{"formula": "Cd4HgS5", "sg": "R3m", "xc": "r2SCAN meta-GGA", "magnetic moment per atom [μ_B/atom]": 0.0}
{"formula": "ScY2N3", "sg": "P-3m1", "xc": "HSE06 hybrid DFT", "calculated minimum vertical gap between the valence and conduction bands [eV]": 1.64, "calculated band gap with SOC [eV]": 0.98}